DFT results

- titanium monosilicide [Pnma], free-standing wire, 0.42 nm across and running along [100],, 6 atoms per repeat, as Ti3Si3, 300 K, current along the wire: r²SCAN (remark: not checked against measurements; partly reconstructed from the ideal cut; magnetic here, unlike the bulk, perhaps spuriously; gapped, so only thermal carriers conduct and the value is very unsure) ballistic conductance 0.0025 G₀, ballistic conductance per cross-sectional area 0.0014 ×10¹⁵ S/m², ratio to the bulk's ballistic conductance per area 0.0060, ratio to the bulk's conductivity (at the same constant relaxation time) 0.0025
- aqueous [GaF2(H2O)4]⁺, octahedral, singlet: B3LYP-D4/C-PCM with no outer waters O-H bond length of the most positive H 0.973 Å, zero-point energy 270.6 kJ/mol, coordination number of Ga 6
- elementary step CH3NC(CH3)NC* + * → CH3CNCH3* + CN* on Cu(111): RPBE//rev-vdW-DF2 (remark: not checked against measurements) reaction energy (each species adsorbed separately) 0.35 eV
- F_i defect in amorphous In-Zn oxide, cation ratio In:Zn = 1:3, charge -1, as a fluoride ion, with F bonded to Zn at 2.03 Å, Zn at 2.07 Å: r²SCAN (remark: a learned potential made the glass) highest harmonic wavenumber of the defect's atoms, with the host held 338 cm-1, Bader charge of that F -0.80 e
- O3 adsorbed on fluorinated monoclinic HfO2(001), with 7.6 bridging F per nm², coverage 0.95 per nm², intact: rev-vdW-DF2//r2SCAN+rVV10 (remark: not checked against measurements; one of several forms of this termination; the surface is metastable, as it has a lower form) adsorption energy (negative if bound) -0.60 eV
- wurtzite AlN with 25% Nd on the cation sublattice, stress-free, one quasi-random Al36Nd12N48 cell: r²SCAN (remark: not checked against measurements) lattice constant a 3.306 Å, lattice constant c 5.245 Å
- rutile TiO2 with 1 Zr for Ti in 8 formula units, (110) film clamped to the lattice of SnO2, space group Cm: r2SCAN+rVV10 (remark: not checked against measurements; functionals give different space groups; for one orientation of the dopants) mean bond length of Ti 1.937 Å, shortest bond of Ti 1.754 Å, effective coordination number of Ti 4.9, largest displacement of Ti from its ideal site 0.38 Å, mean bond length of Zr 2.115 Å, shortest bond of Zr 2.094 Å
- InGaZnO4 in a low-density amorphous state at 4.75 g/cm³, In atom (bonded to 6 O; 3.81 Å from the defect) at an O vacancy holding one H (charge +1; as H on metal; the missing O was bonded to 2 Ga and 1 Zn; nearest metals Ga at 1.7 Å, Ga at 1.9 Å, Zn at 2.3 Å, Ga at 3.6 Å and In at 3.8 Å): r²SCAN (remark: such values missed their lab check, which had only other elements; a learned potential made the glass) quadrupole coupling C_Q of ¹¹⁵In -234 MHz, field-gradient asymmetry η 0.87
- cubic Y2O3 [Ia-3], vacancy of O, net spin 0 μB at charge +2 and 1 μB at charge +1: DD-r2SCAN (remark: such values missed their lab check) relaxation energy (charge +2, from the geometry of charge +1) 1.05 eV, Huang Rhys factor (charge +2, from the geometry of charge +1) 29, effective phonon energy (charge +2, along the +2/+1 configuration coordinate) 31 meV, relaxation energy (charge +1, from the geometry of charge +2) 1.08 eV, Huang Rhys factor (charge +1, from the geometry of charge +2) 29, effective phonon energy (charge +1, along the +2/+1 configuration coordinate) 32 meV
- nickel monoaluminide [Pm-3m], step along [010] on the Al-terminated (100) surface, unreconstructed, one layer high, from the vicinal (301) surface with terraces 8.6 Å wide, second lowest-energy edge termination in PBEsol at midway chemical potentials, whose least coordinated atom is Al with 6 neighbours, with 0.5 more Al atoms per period than the crystal and its terraces would have, for the Ni atom with 12 neighbours within 2.98 Å: GGA-PBEsol outward displacement from the bulk site (normal to the vicinal surface) 0.13 Å, mean change in its bond lengths from the bulk 2.1 %, centre of its occupied d states (relative to the Fermi level) -2.23 eV
- single N-for-O substitution in an amorphous oxide with cation composition In:Ga:Zn = 2:3:1, at an O site originally bonded to Ga at 1.98 Å, In at 2.14 Å, In at 2.20 Å, In at 2.28 Å, Fermi level at the conduction band minimum, against ½N2 and ½O2: HSE06 (relaxed in HSE06) (remark: a learned potential made the glass; not checked against measurements, and a related check on crystals missed; one site in one model) formation energy (charge +1) 5.27 eV, formation energy (charge 0) 5.02 eV, formation energy (charge -1) 3.53 eV
- alpha-alumina, Ru_i defect, in its lowest form at each charge: r²SCAN (remark: the supercell may bias an open shell's anisotropy; not checked against measurements) lowest principal value of the elastic dipole (positive if it expands the crystal) (charge +3, Fermi level at the valence band top) 15.6 eV, middle principal value of the elastic dipole (positive if it expands the crystal) (charge +3, Fermi level at the valence band top) 15.6 eV, highest principal value of the elastic dipole (positive if it expands the crystal) (charge +3, Fermi level at the valence band top) 59.5 eV
- gallium nitride, Li_i defect, charge +1: GGA-PBEsol distance from Li to N (the 4th to 6th nearest N) 2.58 Å, stretching force constant between Li and N (the 4th to 6th nearest N) -0.8 eV/Å²
- NH2 adsorbed on Rh(111) precovered with 4.0 Cl per nm², 1.01 nm² cell: rev-vdW-DF2 net Bader charge on the adsorbate -0.21 e, work function change on adsorption -0.27 eV, highest harmonic wavenumber of the adsorbate 3419 cm-1
- a-SiO2 with an OH site density of 4.1 sites/nm², reaction O-[C3H9Si]* + CoCp2 → O-Co(C5H5)* + [C3H9Si]C5H5 (CoCp2 = bis(cyclopentadienyl)cobalt) at a full inhibitor layer of (dimethylamino)trimethylsilane (bound by SiMe3(NMe2) + H* → SiC3H9* + C2H7N; 2.8 per nm²), 1.45 nm² cell, gas at 10 Pa: transition-state theory on rev-vdW-DF2//r2SCAN+rVV10 (remark: not checked against measurements; from a constrained structure, not a true saddle; one patch of a glass that a learned potential made; the final products' energy is unknown; the slab has a lower form; with estimated vibrations) log10 of the net rate per site in s⁻¹, ignoring competing reactions (150 °C) -38.3, log10 of the net rate per site in s⁻¹, ignoring competing reactions (250 °C) -31.2, log10 of the net rate per site in s⁻¹, ignoring competing reactions (350 °C) -26.3
- HfO2/nitrided SiO2 on Si(001), Si atom (bonded to 4 O at 1.60 to 1.62 Å; 1.6 Å into the amorphous SiO2 from the Si/SiO2 interface at the channel's lower face) in a stack: PBEsol ΔSCF on HSE06 geometries (remark: atoms' shifts narrowly missed their lab check; one small model of the interface; the frozen core made Si's shifts 12% too large in test molecules; includes this model's interface dipole) core-level Si 2p binding-energy shift (relative to the mean line inside the Si) 3.38 eV, initial-state part of the Si 2p shift (relative to the mean line inside the Si) 1.49 eV, final-state (screening) part of the Si 2p shift (relative to the mean line inside the Si) 1.89 eV
- SiH3Cl(ads) → SiH3(ads) + Cl(ads) on TiSi2(111) (C54 phase, Si termination, Si precoverage 8.8 nm⁻²), 1.36 nm² cell: RPBE//rev-vdW-DF2 reverse activation barrier from the separately adsorbed products 1.27 eV, energy of the transition state relative to the gas-phase reactant 0.98 eV
- bare W(110) against amorphous Si3N4 having 4.3 NH2 and 4.3 NH sites per nm², initial uptake of Si2Cl6 after the inhibitor (dimethylamino)trimethylsilane (100 Pa; a full layer wherever it stays), precursor at 10 Pa: transition-state theory on optB88-vdW//r2SCAN+rVV10 (no better than guessing on published processes) (remark: r2SCAN+rVV10 missed its lab check on sticking probabilities; first steps on ideal surfaces, not a film's selectivity; one patch of a glass that a learned potential made; the slab has a lower form; this approach missed its lab check on selectivity; uptake on W(110) is rough) log10 of the uptake rate on W(110) over that on Si3N4 (250 °C) -8.6, log10 of the uptake rate on W(110) over that on Si3N4 (400 °C) -6.4, log10 of the uptake rate on W(110) over that on Si3N4 (550 °C) 1.0
- the aqueous cleavage of the Si-N bond of Si(OH)3-N(SiH3)2 (a cluster model of silicon nitride) by HF, 3 further explicit waters, etchant at 1 mol/L, associative path: ωB97M-V/SMD//B3LYP-D4 (remark: this method missed its lab check) Gibbs energy of the reactant complex relative to the separated reactants (25 °C) 19.3 kJ/mol, Gibbs energy of the first transition state relative to the separated reactants (Si-F forms and 2 H transfers, 25 °C) 60.7 kJ/mol, Gibbs energy of the first intermediate relative to the separated reactants (adduct, 25 °C) 42.8 kJ/mol, Gibbs energy of the second transition state relative to the separated reactants (H transfer, 25 °C) 61.9 kJ/mol, Gibbs energy of the second intermediate relative to the separated reactants (adduct, 25 °C) 13.5 kJ/mol, Gibbs energy of the third transition state relative to the separated reactants (Si-N breaks, 25 °C) 13.6 kJ/mol
- amorphous WO3 with an OH density of 4.1 nm⁻², as a model of native W oxide, reaction [C4H9S]* + MoCl5 → Cl* + [C4H9S]MoCl4 at a full inhibitor layer of butanethiol (bound by BuSH + OH* → C4H9S* + H2O; 4.1 per nm²), 1.46 nm² cell, gas at 10 Pa: transition-state theory on r2SCAN+rVV10 (remark: not checked against measurements; a lower path may exist; a structure isn't fully relaxed; an unconfirmed saddle; one patch of a glass that a learned potential made; other bonds change too; with estimated vibrations) log10 of the net rate per site in s⁻¹, ignoring competing reactions (250 °C) -4.3, log10 of the net rate per site in s⁻¹, ignoring competing reactions (400 °C) -3.4, log10 of the net rate per site in s⁻¹, ignoring competing reactions (550 °C) -2.8
- the gas-phase ligand exchange BCl3 + AlH(CH3)2 → BHCl2 + Al(CH3)2Cl: transition-state theory with Eckart tunneling on PBE0-D3(BJ)//ωB97X-D3(BJ) (remark: not checked against measurements; in ωB97M-V at 300 °C it's limited by collisions, so only an upper bound; overstated, as the saddle lies below the reactants) log10 of the rate constant in cm³ molecule⁻¹ s⁻¹ (100 °C, high-pressure limit) -9.5, log10 of the rate constant in cm³ molecule⁻¹ s⁻¹ (200 °C, high-pressure limit) -9.4, log10 of the rate constant in cm³ molecule⁻¹ s⁻¹ (300 °C, high-pressure limit) -9.4, log10 of the rate constant in cm³ molecule⁻¹ s⁻¹ (400 °C, high-pressure limit) -9.3
- Al on the Zn site at the 180° domain boundary on the (21-30) plane in wurtzite ZnO, an IDB* with a kink every 2½ cells, whose step moves those kinks, charge +1, one defect per 89 Å² of wall: PBEsol on r2SCAN+rVV10 geometries (remark: not checked against measurements; uncorrected for its images' field, which can attract the wall) barrier for the wall to step through the defect (easier direction) 0.574 eV, barrier for the wall to step through the defect (harder direction) 0.576 eV, highest overall climb for the wall to pass the defect (easier direction) 0.592 eV, highest overall climb for the wall to pass the defect (harder direction) 0.647 eV
- elementary step CCHCHC* + * → CHCHC* + C* on Ir(111): r2SCAN+rVV10//rev-vdW-DF2 (remark: the same calculation in rev-vdW-DF2 missed its lab check) activation barrier from the adsorbed reactant 1.69 eV
- amorphous indium-zinc oxide (1:2 In:Zn), O atom (bonded to 2 In and 2 Zn at 2.01 to 2.26 Å), defect-free, quenched sample 2: LAK on r2SCAN geometries (remark: such values missed their lab check; a learned potential made the glass) quadrupole coupling C_Q of ¹⁷O 2.03 MHz